{"formula": "EuIr2Ge2", "sg": "I4/mmm, no. 139", "case": "using the CaIr2Ge2 cell parameters", "xc": "DFT-PBEsol", "density of states within about 0.2 eV of the Fermi level [states/eV per atom]": 0.909, "spin polarisation near the Fermi level [%]": 63.72, "largest spin moment on one atom [μB]": 6.700}
{"formula": "TiMoIr3Co3", "sg": "P-4m2, no. 115", "xc": "r2SCAN+rVV10", "density of states within about 0.2 eV of the Fermi level [states/eV per atom]": 0.540}
{"formula": "Ta2ZrV2N5", "sg": "P3m1", "case": "on the lattice of Ta2NbV2N5", "xc": "DFT-PBEsol", "density of states within about 0.2 eV of the Fermi level [states/eV per atom]": 0.237}
{"formula": "PtNi2Si3", "sg": "P4/mmm", "xc": "DFT-PBEsol", "density of states within about 0.2 eV of the Fermi level [states/eV per atom]": 0.264}
{"formula": "Sb4S5Te", "sg": "C2/m, no. 12", "xc": "AM05", "density of states within about 0.2 eV of the Fermi level [states/eV per atom]": 0.048}
{"formula": "AuPd3", "sg": "I4/mmm, no. 139", "case": "using the AuCu3 cell parameters", "xc": "BEEF-vdW", "density of states within about 0.2 eV of the Fermi level [states/eV per atom]": 1.415, "mean Fermi velocity [10⁵ m/s]": 2.698}
{"formula": "alpha-Ti", "case": "under +4.5% shear between [11-20] and [1-100]", "xc": "SCAN", "density of states within about 0.2 eV of the Fermi level [states/eV per atom]": 1.026, "mean Fermi velocity [10⁵ m/s]": 2.976, "energy relative to the unstrained cell [meV/atom]": 5.571, "shear stress [GPa]": 2.027}
{"formula": "MoPtAl2", "sg": "P4/mmm", "case": "-2% biaxial strain in the (001) plane", "xc": "DFT (r2SCAN)", "density of states within about 0.2 eV of the Fermi level [states/eV per atom]": 0.711, "mean Fermi velocity [10⁵ m/s]": 2.991, "energy relative to the unstrained cell [meV/atom]": 4.116, "mean in-plane stress, positive in tension [GPa]": -2.467}
{"formula": "Sc3FeO", "sg": "Pm-3m, no. 221", "case": "biaxially strained by -0.5% in the (111) plane", "xc": "SOGGA11", "density of states within about 0.2 eV of the Fermi level [states/eV per atom]": 1.195, "spin polarisation near the Fermi level [%]": 19.72, "largest spin moment on one atom [μB]": 2.141, "energy relative to the unstrained cell [meV/atom]": 0.798, "mean in-plane stress, positive in tension [GPa]": -0.974}
{"formula": "IrLiIn2", "sg": "Fm-3m", "case": "on the lattice of IrRhIn2", "xc": "PBEsol+SOC", "density of states within about 0.2 eV of the Fermi level [states/eV per atom]": 0.370, "mean Fermi velocity [10⁵ m/s]": 8.358}
{"formula": "LiAgZnIn", "sg": "F-43m", "xc": "rMGGAC", "density of states within about 0.2 eV of the Fermi level [states/eV per atom]": 0.235, "mean Fermi velocity [10⁵ m/s]": 12.93}
{"formula": "NbZn2Ga", "sg": "P4/mmm, no. 123", "case": "-1.5% [100] uniaxial strain", "xc": "DFT (LDA)", "density of states within about 0.2 eV of the Fermi level [states/eV per atom]": 0.218, "mean Fermi velocity [10⁵ m/s]": 7.323}
{"formula": "V2MoSi", "sg": "Ama2, no. 40", "xc": "hybrid DFT (HSE06)", "remark": "doubtful: the average over energy may be far from the value at the Fermi level itself, and can even change the other way", "density of states within about 0.2 eV of the Fermi level [states/eV per atom]": 0.321}
{"formula": "Pd2CuIn", "sg": "P4/mmm, no. 123", "case": "using the Ag2CuIn cell parameters", "xc": "hybrid DFT (HSE06)", "density of states within about 0.2 eV of the Fermi level [states/eV per atom]": 0.260}
{"formula": "IrRhZn4Si2", "sg": "P-6m2", "xc": "DFT (r2SCAN)", "density of states within about 0.2 eV of the Fermi level [states/eV per atom]": 0.168}
{"formula": "CuAl2-type AgIn2", "case": "biaxially strained by -4.5% in the (110) plane", "xc": "TM", "density of states within about 0.2 eV of the Fermi level [states/eV per atom]": 0.343, "mean in-plane stress, positive in tension [GPa]": -5.762}
{"formula": "TiRhPdCu", "sg": "Pmmm, no. 47", "xc": "DFT-PBEsol", "density of states within about 0.2 eV of the Fermi level [states/eV per atom]": 0.243, "mean Fermi velocity [10⁵ m/s]": 3.428, "shear modulus (Hill average) [GPa]": 95.74, "Young's modulus (Hill average) [GPa]": 249.4, "Drude plasma energy (mean over directions) [eV]": 2.706, "resistivity times mean free path, ρλ (mean over directions) [10⁻¹⁶ Ω m²]": 33.63}
{"formula": "Pd4InGaAl4", "sg": "C2/m, no. 12", "xc": "DFT (LDA)", "density of states within about 0.2 eV of the Fermi level [states/eV per atom]": 0.262}
{"formula": "ZrCu2Ga", "sg": "Fm-3m", "case": "-0.75% uniaxial strain along [111]", "xc": "DFT-PBEsol", "density of states within about 0.2 eV of the Fermi level [states/eV per atom]": 0.295, "mean Fermi velocity [10⁵ m/s]": 7.483, "energy relative to the unstrained cell [meV/atom]": 0.414, "uniaxial stress, positive in tension [GPa]": -1.290}
{"formula": "Mo3Rh2Co", "sg": "P-6m2, no. 187", "case": "P = 8 GPa", "xc": "DFT-PBEsol", "density of states within about 0.2 eV of the Fermi level [states/eV per atom]": 0.927, "spin polarisation near the Fermi level [%]": -8.93, "largest spin moment on one atom [μB]": 0.400}
{"formula": "gamma-TiAl", "sg": "P4/mmm, no. 123", "xc": "DFT (LDA)", "density of states within about 0.2 eV of the Fermi level [states/eV per atom]": 0.904, "mean Fermi velocity [10⁵ m/s]": 3.711}
{"formula": "CuCd2GaO4", "sg": "I-42m, no. 121", "xc": "r2SCAN+rVV10", "density of states within about 0.2 eV of the Fermi level [states/eV per atom]": 0.293, "spin polarisation near the Fermi level [%]": -85.64, "largest spin moment on one atom [μB]": 0.146}
{"formula": "MoP2", "sg": "Cmc21, no. 36", "xc": "DFT (LDA)", "density of states within about 0.2 eV of the Fermi level [states/eV per atom]": 0.165}
{"formula": "Ta2AuZn", "sg": "P4/mmm, no. 123", "xc": "hybrid DFT (HSE06)", "density of states within about 0.2 eV of the Fermi level [states/eV per atom]": 0.431, "mean Fermi velocity [10⁵ m/s]": 7.213, "shear modulus (Hill average) [GPa]": 78.91, "Young's modulus (Hill average) [GPa]": 206.8, "elastic constant C11 [GPa]": 313.7, "elastic constant C12 [GPa]": 87.35}